Calculations on the ligand transfer F* + SiCl(CH3)3 → Cl* + SiF(CH3)3, which hands Cl to a top Si atom (originally bonded to 3 O and 1 F) on a-SiO2 surface, F surface density 4.1 nm⁻² (A = 1.45 nm² per surface cell) with transition-state theory on rev-vdW-DF2//r2SCAN+rVV10 (remark: r2SCAN+rVV10 missed its lab check on barriers; one patch of a glass that a learned potential made; the surface is metastable, as it has a lower form) yield a log10 of the rate of crossing the barrier in s⁻¹ (from the gas at 1 Torr, per free site, 150 °C) of -16.6, a log10 of the rate of crossing the barrier in s⁻¹ (from the gas at 1 Torr, per free site, 250 °C) of -13.4, a log10 of the rate of crossing the barrier in s⁻¹ (from the gas at 1 Torr, per free site, 350 °C) of -11.2, a log10 of the rate constant of crossing the barrier in s⁻¹ (from the adsorbed state, 150 °C) of -8.7, a log10 of the rate constant of crossing the barrier in s⁻¹ (from the adsorbed state, 250 °C) of -4.9 and a log10 of the rate constant of crossing the barrier in s⁻¹ (from the adsorbed state, 350 °C) of -2.3.
With transition-state theory on rev-vdW-DF2//r2SCAN+rVV10, we obtain for the etch step (*Ge)GeH2F + HCl(g) → *GeH + GeH2ClF(g) (HCl breaking the last Ge-Ge back bond) on Ge(111) surface with each topmost Ge atom bonded to one H atom (1.25 nm² slab model) (remark: r2SCAN+rVV10 missed its lab check on barriers) a log10 of the rate of crossing the barrier in s⁻¹ (from the gas at 1 Torr, per free site, 25 °C) of -13.9, a log10 of the rate of crossing the barrier in s⁻¹ (from the gas at 1 Torr, per free site, 250 °C) of -6.8, a log10 of the rate of crossing the barrier in s⁻¹ (from the gas at 1 Torr, per free site, 600 °C) of -2.9, a log10 of the rate constant of crossing the barrier in s⁻¹ (from the adsorbed state, 25 °C) of -9.2, a log10 of the rate constant of crossing the barrier in s⁻¹ (from the adsorbed state, 250 °C) of -0.2 and a log10 of the rate constant of crossing the barrier in s⁻¹ (from the adsorbed state, 600 °C) of 4.6.